Calculated properties

one S atom on free-standing monolayer h-BN with a four-atom hole (one B and its three neighbours) was studied in RPBE-D3(0) on r2SCAN+rVV10 geometries (remark: barely checked against measurements), where its Eb (most stable site, vs. free atom, positive when bound) equals 5.01 eV and its ΔE vs a pristine-sheet adatom (deepest site) equals -4.29 eV.
The B-N interstitial pair in Ru (P63/mmc, No. 194) (96-site supercell, B–N distance 4.30 Å, no shared host neighbors, B coordinated by 6 Ru and N by 6 Ru) was studied in PBEsol on rescaled r2SCAN geometries (remark: not checked against measurements; may not be converged with the cell's size; may not be converged with the k-mesh), where its binding energy of the complex (positive if association is favoured) equals 0.024 eV.